First-principles data

ZnAlGaSe<sub>4</sub> [Imma, #74]; B3PW91; enthalpy of mixing ΔH<sub>mix</sub> from the Fd-3m end members ZnGa<sub>2</sub>Se<sub>4</sub> and ZnAl<sub>2</sub>Se<sub>4</sub> 1.183 meV per atom